Simulation summary

formula  space group  method  bulk resistivity at room temperature [μΩ·cm]
SrPtSb  P-6m2, #187  r²SCAN  25.0